First-principles data

SrNi5P3 in Cmcm
functional: DFT (r2SCAN)
net moment: 0.00 μB/atom

LaO<sub>12</sub>Ti<sub>7</sub> in P1, no. 1
functional: r2SCAN+U
net moment: 0.35 μB/atom

P<sub>2</sub>RuZr in Cmc2<sub>1</sub>, no. 36
functional: r2SCAN+rVV10
net moment: 0.00 μB/atom

Hf6V2Ge in I4/mcm
functional: DFT (r2SCAN)
net moment: 0.00 μB/atom

La2SbO5 in Pnma
functional: r2SCAN+rVV10
net moment: 0.00 μB/atom

AlCuP<sub>4</sub>Sn<sub>2</sub> in Pc, no. 7
functional: r2SCAN+rVV10
net moment: 0.00 μB/atom

V11Mn8Al5 in C2/m
functional: DFT (r2SCAN)
net moment: 0.61 μB/atom

CoF<sub>7</sub>In in Pnma, no. 62
functional: r2SCAN+U+rVV10
remark: the magnetic order is undecided
net moment: 0.00 μB/atom

Ag<sub>3</sub>GaO<sub>5</sub>Sn in P31m, no. 157
functional: r2SCAN+rVV10
net moment: 0.00 μB/atom

Au<sub>2</sub>O<sub>4</sub>Sn in P2/m, no. 10
functional: r2SCAN+rVV10
net moment: 0.00 μB/atom

CoAlCrBSe6 in P-3
functional: r2SCAN+rVV10
remark: the magnetic order is undecided
net moment: 0.29 μB/atom

Cu<sub>2</sub>LiO<sub>4</sub>Y in I4/mmm, no. 139
functional: r2SCAN+U
net moment: 0.00 μB/atom